Calculated properties

HISS predicts that a tellurium-for-oxygen substitution in bixbyite indium(III) oxide [Ia-3, cubic] (total spin moment of 1 μB in the +5 charge state and 0 μB in the +4 charge state) (remark: one charge is never the lowest (negative U); it has rearranged away from the named sites; an unsure charge correction; such barriers missed their lab check, and real ones can be far lower) has an activation barrier for capture of an electron at charge +5, Marcus model of 0.59 eV. r²SCAN gives Se on O's site in monoclinic ZrO2 [P21/c] (on the O site with 3 Zr neighbours at a mean 2.09 Å, net spin 0 μB at charge +8 and 1 μB at charge +7) (remark: it has rearranged away from the named sites; one charge is never the lowest (negative U); an unsure charge correction; the host also self-traps holes; from an extrapolated curve; such barriers missed their lab check, and real ones can be far lower) a Marcus hole-capture barrier, q = +7 of 0.39 eV. r²SCAN predicts that a carbon vacancy defect paired with a sulfur-for-carbon substitution in 4H-silicon carbide (on a hexagonal C lattice site and a quasi-cubic C lattice site, respectively, total spin moment 1 μB in the +3 charge state and 0 μB in the +2 charge state) (remark: the pair isn't bound at some charges; such barriers missed their lab check, and real ones can be far lower) has an activation barrier for capture of an electron at charge +3, Marcus model of 1.54 eV, a classical hole trapping barrier from configuration-coordinate potential energy curves, defect charge +2 before capture of 0.04 eV and a Marcus hole-capture barrier, q = +2 of 0.04 eV. HISS predicts that a manganese-for-titanium substitution in anatase titania [I41/amd, tetragonal] (total spin moment of 4 μB in the -1 charge state and 5 μB in the -2 charge state) (remark: the carrier changes its orbital on the way; the host also self-traps holes; such barriers missed their lab check, and real ones can be far lower) has a Marcus hole-capture barrier, q = -2 of 0.75 eV. DD-r2SCAN gives a substitutional sulfur atom paired with a substitutional germanium atom in silicon (total spin moment of 1 μB in the +1 charge state and 0 μB in the 0 charge state) (remark: other motions may carry the capture; such barriers missed their lab check, and real ones can be far lower) an activation barrier for capture of an electron at charge +1, Marcus model of 0.17 eV.